First-principles data

Sr3Ni4Ge4 [I-43m], neutral Sr vacancy, 33-atom cell by DFT-r2SCAN => density of states within about 0.4 eV of the Fermi level 0.579 states/eV per atom
Co2NiPd [Pmm2] by DFT (LDA) (remark: doubtful: it includes the strain energy of another functional's geometry) => energy of mixing from CoNi and CoPd in the P-6m2 structure 19.16 meV/atom
WLuO4Cl [P-1], neutral oxygen monovacancy (site 1 of 4), 28-atom cell by vdW-DF => calculated widest gap near the Fermi level 1.450 eV, calculated gap between filled and empty levels 1.338 eV
Al4InP4As [Imm2], neutral aluminum monovacancy (site 2 of 4), 30-atom cell by r²SCAN+D3(BJ) (remark: doubtful: the moment doesn't fit the electron count, so bands are partly filled on this k-mesh) => calculated widest gap near the Fermi level 0.985 eV, calculated gap between filled and empty levels 0.000 eV
Al3GaP2Sb2 [Cm], (010) slab, 10.3 Å film by DFT-PBEsol => calculated smallest direct gap 0.919 eV
Cr2MnO8 [P-3], two-dimensional structure, 1 layer by HISS => electron affinity 7.05 eV
Pt5Sn [Cmmm] by TM => density of states within about 0.4 eV of the Fermi level 0.790 states/eV per atom
Na3TeH [Pm-3m], bismuth replacing tellurium, 1 in 8 by DFT (LDA) => net spin moment of the cell 1 μB, largest spin moment on one atom 0.780 μB
AuMgSr2 [P4/mmm], (110) slab, 13.4 Å film by TASK => calculated band gap 0.00 eV
Pt3PdZr4Ge4 [Pm] by v2-sregTM => density of states within about 0.4 eV of the Fermi level 0.290 states/eV per atom
Al5PdRh4 [P4/mmm], (110) slab, 4.2 Å film by DFT-PBEsol => surface energy 2.09 J/m2
FrNa2Bi [Pmmn] by DFT-r2SCAN => lattice constant a 5.506 Å, density 4.692 g/cm³, mean distance to the nearest neighbour 3.463 Å, shortest distance between two atoms 3.230 Å
TaTi2B6 [P-31m], neutral boron monovacancy, 27-atom cell by DFT-r2SCAN => mean outward shift of the defect site's first shell of neighbours 0.029 Å, largest shift of a host atom 0.037 Å
Zn4CdMgS6 [R3m] by DFT-HSE06 => calculated widest gap near the Fermi level 2.811 eV, calculated gap between filled and empty levels 2.811 eV
BaIrRhCu [R3m] by DFT-PBEsol => lattice constant a 4.332 Å, lattice constant c 16.23 Å
CaTaAs2 [R-3m], Si substituting for As, 1 in 14 by DFT-HSE06 (remark: doubtful: it includes the strain energy of another functional's geometry) => substitution energy 1.30 eV